First-principles data

According to B2GP-PLYP-D3(BJ)//ωB97X-D3(BJ), gaseous WCl5(py)⁻ (triplet, anion of: pentachloro(pyridine)tungsten) (remark: the singlet is spin-contaminated, so the true gap is probably about twice this) has an Eel(S = 0) − Eel(S = 1) of 0.31 eV. At the DFT (PBEsol) level, the band of the Si-O stretch of O bonded to Mo and Si (mixed with the Mo-O stretch of O bonded to Mo and Si; one mode per cell) at the reacting site after the step O-MoOCl3* + NH3 → O-MoOCl2(NH2)* + HCl (earlier: MoOCl4 binds at O-H and loses Cl as HCl) on hydroxylated α-cristobalite SiO2(101) (single silanols, 4.9 OH/nm²) (1.6 nm² cell) (remark: the product may have lower forms) shows a ⟨d⟩ of the stretching bonds of 1.631 angstrom. According to DFT (r2SCAN), the (2 1 1) facet of lithium fluoride (space group Fm-3m) (15.5 Å slab, relaxed in the 1×1 cell, cut between atomic planes 0.81 Å apart, with Li and F outermost on both sides) (remark: the clean faces are a reconstruction, which may need heat to form; may be a surface state) has an ionisation potential (vacuum level minus highest occupied level) of 6.49 eV. At the r2SCAN+rVV10 level, the etch step H(g) → H (on the site's neighbour Ge), with the surface's Si-Ge parted (the first reaction of H• near the Si-Ge back bond of (*Ge)2SiCl2; once the site has reacted with 1 Cl2) on chlorine-passivated Si0.5Ge0.5(100)-2×1 surface with a single Cl bonded to every dimer atom (near the site: one Ge that starts bonded to Si at 2.37, Si at 2.39, Si at 2.42 and Ge at 2.47 Å, 1.22 nm² cell) (remark: includes the strain of a crowded layer; one random arrangement of the alloy) shows an equilibrium length of the product's new Ge-H bond of 1.55 angstrom. At the harmonic transition-state theory on rev-vdW-DF2 level, the reaction Ir(EtCp)(chd)* + O* → Ir(cyclo[CH2CHCHCHCHCH])(EtCp)* + OH* on Ir(111) precovered with 5.0 O per nm² (1.61 nm² cell, chd: 1,3-cyclohexadiene) (remark: this method missed its lab check on clean surfaces' barriers; an adsorbed state may be short-lived; may be too fast, as any rise to the separated fragments isn't counted) shows a log10 k_fwd (s⁻¹ per site, unit coverages) at 200 °C of 2.3, a log10 k_fwd (s⁻¹ per site, unit coverages) at 300 °C of 4.2 and a log10 k_fwd (s⁻¹ per site, unit coverages) at 400 °C of 5.6. At the detailed balance with unit sticking on r2SCAN+rVV10//rev-vdW-DF2 level, Al(C2H5)2(acac) adsorbed on Al/Ru-terminated RuAl(110) (acac: acetylacetonate) (remark: the same calculation in rev-vdW-DF2 missed its lab check on binding energies; the slab's lower magnetic state isn't used) shows a common logarithm of the desorption rate coefficient k_des in s⁻¹ at 200 °C of -8.9, a common logarithm of the desorption rate coefficient k_des in s⁻¹ at 300 °C of -3.6 and a common logarithm of the desorption rate coefficient k_des in s⁻¹ at 400 °C of 0.0. According to DFT (r2SCAN), Mo on the Ni site at the (101) twin boundary in MnP-type NiSi (0.99 solute atoms per nm²) (remark: a lower structure may exist) has a min. Mo-Si interatomic distance, d_min of 2.37 angstrom, a min. Mo-Ni interatomic distance, d_min of 2.75 angstrom, a QTAIM (Bader) atomic charge of the Mo solute of 0.46 e and an expansion normal to the boundary relative to the clean boundary of 0.11 angstrom. At the DFT (r2SCAN) level, an O atom (bonded to 1 In and 2 Ga; 3.53 Å from the defect) at interstitial H (charge -1; as a hydroxyl; nearest metals Ga at 2.3 Å, Ga at 2.5 Å, In at 2.5 Å, In at 3.2 Å and In at 3.2 Å) in amorphous In-Ga oxide (In:Ga = 1:1) (remark: such values missed their lab check; a learned potential made the glass; metals trap two of the electrons, and in HSE06 such forms are almost never as stable as charge +1; includes a lasting rearrangement of the glass; the sign means little, as η is near 1) shows a ¹⁷O C_Q of 5.82 MHz and a quadrupole asymmetry parameter η of 0.96. At the DFT (PBEsol) level, monoclinic Hf0.5Zr0.5O2, space group P21/c, anion-doped with nitrogen (3.12% of anion sites) and containing 1.56% compensating oxygen vacancies (clamped to the polar phase's (111) plane at -2% biaxial strain, in its own lowest orientation, one quasi-random Hf16Zr16O61N2 cell) (remark: not checked against measurements; the monoclinic phase is strongly distorted) shows a shortest axis of the pseudocubic unit cell of 5.048 angstrom, a second-longest pseudocubic lattice parameter of 5.155 angstrom and a longest pseudocubic lattice parameter of 5.342 angstrom. At the detailed balance with unit sticking on rev-vdW-DF2 level, AlCpI2 adsorbed on Al-terminated Ni2Al3(10-11) (remark: this method missed its lab check on binding energies; an adsorbate's ring lies on the surface, and has nearly left its metal; some starts fell apart, so it may be short-lived) shows a common logarithm of the desorption rate coefficient k_des in s⁻¹ at 200 °C of -10.8, a common logarithm of the desorption rate coefficient k_des in s⁻¹ at 300 °C of -5.6 and a common logarithm of the desorption rate coefficient k_des in s⁻¹ at 400 °C of -2.0. According to harmonic transition-state theory on rev-vdW-DF2, O2* → 2 O* over hfac-covered Rh(211) at an hfac density of 1.7 nm⁻² (1.78 nm² cell, hfac: hexafluoroacetylacetonate) (remark: this method missed its lab check on clean surfaces' barriers; the layer has a lower arrangement that the search missed; the search may have missed a lower arrangement of the layer) has a log₁₀ of the forward rate constant kf (s⁻¹) at 200 °C of 10.8, a log₁₀ of the forward rate constant kf (s⁻¹) at 300 °C of 11.2, a log₁₀ of the forward rate constant kf (s⁻¹) at 400 °C of 11.5 and a log10 of the backward rate constant in site⁻¹ s⁻¹ at 300 °C and unit coverages of -11.4. At the DFT (r2SCAN) level, Al on Ga's site next to Si on Ga's site in wurtzite GaN (space group P63mc) (charge +1, Cs symmetry) (remark: further local modes may be missing) shows a mean Si–N distance (defect Si to 4 N neighbours) of 1.783 angstrom, a mean Al–N distance (defect Al to 4 N neighbours) of 1.903 angstrom and a total spin moment m_spin of 0 μ_B. According to ωB97M-V/SMD//B3LYP-D4, HF-promoted Si–N hydrolysis of the silicon nitride model cluster Si(OH)3-NH2 in water (3 further explicit waters, etchant at 1 mol/L, an alternative to the lowest path found, associative path) (remark: this method missed its lab check; ωB97M-V's Si-N barriers are far below those from measured etch rates) has a ΔG‡(25 °C, largest rise from reactants or any earlier minimum) of 15.0 kJ/mol. At the DFT (r2SCAN) level, near-interfacial V_O in an amorphous La2O3/SiO2 bilayer, both layers amorphous (0.3 Å into the amorphous SiO2 from interface 1, at a site bonded to 2 La + 1 Si, Fermi level at the VBM of amorphous La2O3, against O2 molecules) (remark: one site in one model; not checked against measurements) shows a formation energy, charge state +1 of 4.30 eV and a formation energy, charge state 0 of 5.90 eV. At the CCSD(T)//ωB97X-D3(BJ) level, the gas-phase electron-impact dissociative ionization ZrCl3(NCO) + e⁻ → Cl⁺ + ZrCl2(NCO) + 2e⁻ (remark: not checked against measurements) shows a minimum energy thermochemically required for the reaction at 0 K of 17.84 eV. At the hybrid DFT (HSE06) level, a S-on-O substitution next to a Ta-on-Hf substitution (S_{O}–Ta_{Hf}) in baddeleyite-type hafnium oxide (charge -1, spin 1, on the O site with 3 Hf at a mean 2.08 Å, about C1 symmetry) shows a combined contribution of all hafnium atoms to the net spin magnetisation of 0.21 electrons, a combined contribution of all oxygen atoms to the net spin magnetisation of 0.48 electrons, a combined contribution of all sulfur atoms to the net spin magnetisation of 0.06 electrons and a combined contribution of all tantalum atoms to the net spin magnetisation of 1.25 electrons. According to DFT (r2SCAN), an O atom (bonded to 1 In and 3 Zn; 3.77 Å from the defect) at an O vacancy (charge +2; the missing O was bonded to 4 Zn; nearest metals Zn at 1.8 Å, Zn at 1.9 Å, Zn at 2.0 Å, Zn at 2.1 Å and Zn at 3.0 Å) in In-Zn-O in the amorphous phase (In:Zn at. ratio 1:3) (remark: not checked against measurements; a learned potential made the glass; without the cell's charged background, about 0.2 eV higher per unit of positive charge; with the core hole its sign may differ) has an initial-state O 1s core-level binding energy shift relative to the O average in the defect-free film of 0.25 eV and an initial-state ΔBE(O 1s) vs. the same atom without the defect of 0.52 eV. According to harmonic transition-state theory on optB88-vdW//rev-vdW-DF2, MoI4* → MoI3* + I* on Mo(110) already carrying 14.3 × 10¹⁴ Al adatoms/cm² (1.12 nm² cell) (remark: the same calculation in rev-vdW-DF2 missed its lab check on clean surfaces' barriers; may be too fast, as any rise to the separated fragments isn't counted) has a log₁₀ of the forward rate constant kf (s⁻¹) at 200 °C of 10.0, a log₁₀ of the forward rate constant kf (s⁻¹) at 300 °C of 10.4, a log₁₀ of the forward rate constant kf (s⁻¹) at 400 °C of 10.7 and a log10 of the reaction probability per gas-surface collision at 300 °C of 0.0. At the r2SCAN ΔSCF on r2SCAN+rVV10 geometries level, a C atom (bonded to 3 H and Si; one of 3 alike) of intact adsorbed trimethyl(pyrrolidino)silane on hydroxylated anatase TiO2(001) at a terminal OH coverage of 4.7 nm⁻² (coverage 0.78 per nm²) (remark: its lab check passed, but had no case like this; the real surface's full reconstruction is left out; at best metastable, as a reacted form is lower) shows a C 1s core-level binding energy (CLBE, from the surface's pre-adsorption vacuum level, aligned to one measured peak) of 289.37 eV. At the r2SCAN with HSE06 band edges level, a Re-on-Ti substitution (Re_{Ti}) in tetragonal perovskite lead titanate shows an E_ZPL (hole capture, initial charge +1) of 1.58 eV, a relaxation energy for hole capture in charge state +1 of 0.81 eV, an avg. phonon energy (h⁺ capture at q = +1) of 81 meV, a Huang–Rhys factor (lower bound) for hole capture in the +1 charge state of 9.9, a classical activation barrier to radiationless hole capture at a centre of charge +1 of 0.19 eV and a FWHM at 300 K of the luminescence from hole capture by a centre of charge +1 of 0.63 eV. At the r2SCAN ΔSCF on HSE06 geometries level, an added N atom (bonded to 1 H at 1.02 Å, 1 Ga at 1.88 Å, 1 Zn at 1.96 Å and 1 Al at 2.01 Å; 0.5 Å into the amorphous InGa3Zn2O8 from the interface) at N on O's site with added H (charge 0; 1.0 Å into the amorphous InGa3Zn2O8 from the interface) in a stack of amorphous InGa3Zn2O8 with an amorphous Al2O3 overlayer (remark: atoms' shifts narrowly missed their lab check; one small model of the interface) shows a XPS binding energy of N 1s from the valence-band edge of amorphous InGa3Zn2O8, with single-line calibration to experiment of 395.58 eV. At the B3LYP-D4/C-PCM level, the second intermediate in the aqueous cleavage of the Si-H bond of SiH2(NH2)-H (a cluster model of hydrogen-rich nitride or polysilazane) by HF2⁻ (3 further explicit waters, etchant at 1 mol/L, associative path; at this point: adduct) shows a Si–H distance to the leaving group of 1.533 angstrom. At the DFT (r2SCAN) level, O interstitial near the amorphous HfO2/amorphous In2O3 interface (2.9 Å into the amorphous In2O3 from interface 2, bonded to 1 Hf + 2 In at charge +1, bonded to 4 In at charge -2, Fermi level at the VBM of amorphous In2O3, against O2 molecules) (remark: one site in one model; not checked against measurements) shows a formation energy, charge state +2 of -0.50 eV. At the r2SCAN+rVV10 level, a P-3m1 hexagonal La2O3 (10-10) film, free-standing, 5 cation layers (indexed on a 3.9 × 3.9 × 6.1 Å cell, bare) (remark: not checked against measurements) shows an effective coordination number (ECN) in cation layer 1, counting from the face with higher E_vac of 4.6, an effective coordination number (ECN) in cation layer 2, counting from the face with higher E_vac of 6.0, an effective coordination number (ECN) in cation layer 3, counting from the face with higher E_vac of 5.7, an effective coordination number (ECN) in cation layer 4, counting from the face with higher E_vac of 6.0 and an effective coordination number (ECN) in cation layer 5, counting from the face with higher E_vac of 4.6. At the PBEsol on HSE06 geometries level, Ge on C's site next to interstitial C in C (space group Fd-3m) (charge -1, spin 1/2, about Cs symmetry, nucleus: C with 4 C at 1.44 to 1.58 Å, 2.22 Å from the atom with the most spin, mean of 2 alike) shows a ¹³C isotropic hyperfine parameter a_iso of 67.6 MHz, a dipolar ¹³C hyperfine coupling constant T (A∥ = a_iso + 2T) of 5.17 MHz and a Voronoi atomic spin population ρ of 0.040 electrons. At the PBEsol ΔSCF on r2SCAN geometries level, a C-on-O substitution next to a Li interstitial defect (C_{O}–Li_{i}) in β-gallium oxide (charge +1, on the O site with 3 Ga at 1.84 to 1.94 Å, atom: Ga with 3 O at 1.82 to 1.93 Å, 1 C at 1.93 Å and 1 Li at 2.47 Å, 1.9 Å from the defect) (remark: such values missed their lab check, which had only other elements) shows a Ga 2p core-level shift relative to the same site in the perfect crystal of 0.00 eV and a Ga 2p core-level binding energy shift relative to the average over Ga sites in the perfect crystal of 0.06 eV. According to DFT (PBEsol), Ga on Nb's site at the 1/2⟨111⟩ 71° mixed dislocation in Nb (space group Im-3m) (Burgers vector 1/2⟨111⟩, line along ⟨111⟩, glide plane (110), one defect per 8.5 Å of line) (remark: the same calculation in r2SCAN missed its lab check in other metals) has a defect–dislocation binding energy, positive for attraction of 0.41 eV. At the DD-RSH-CAM level, a Pd-on-B substitution (Pd_{B}) in zinc-blende boron arsenide shows a max. stable charge state q of 1 e and a minimum stable charge state of -1 e. At the r2SCAN+rVV10 level, the etch step (*Ge)2GeF2 + H2O(g) → (*Ge)GeF2(OH) + *GeH (H2O breaking the Ge-Ge back bond; once the site has reacted with 1 F2) on Ge(100)(2×1) with two F atoms per dimer (one on each Ge) (1.28 nm² cell) (remark: this method missed its lab check on barriers) shows an intrinsic activation barrier (referenced to the adsorbed reactants) of 1.51 eV, a TS energy relative to isolated reactants of 0.72 eV and a backward activation energy Ea,b of 0.65 eV. According to HSE06 on r2SCAN geometries, a Ga atom (bonded to 5 O; to 4 O without the defect; 3.50 Å from the defect) at an O vacancy (charge 0; the missing O was bonded to 1 In, 1 Ga and 1 Zn; nearest metals Ga at 1.6 Å, In at 1.6 Å, Zn at 2.0 Å, In at 3.3 Å and Zn at 3.4 Å) in a-In–Ga–Zn–O with cation ratio In:Ga:Zn = 2:1:2 (remark: such values missed their lab check; a learned potential made the glass) has a nuclear quadrupole coupling constant C_Q of ⁷¹Ga of -10.5 MHz. According to optB88-vdW//rev-vdW-DF2, Al(CH3)2BrCl* + ZrBr3* → Zr(CH3)Br3* + Al(CH3)BrCl* on the Al-terminated (110) surface of D0₂₃ ZrAl3 (remark: the same calculation in rev-vdW-DF2 missed its lab check; further bonds break past the saddle) has an E_act vs. separately adsorbed reactants of 1.44 eV. At the HISS level, a missing P atom (v_{P}) in zinc-blende gallium phosphide (net spin 1 μB at charge -2 and 0 μB at charge -3) (remark: one charge is never the lowest (negative U); the same atoms are lower as another defect; such values missed their lab check) shows a vertical photoionization energy for electron emission from charge state -3 of 1.31 eV and an Eem^vert (h⁺ capture, initial q = -3) of 1.24 eV.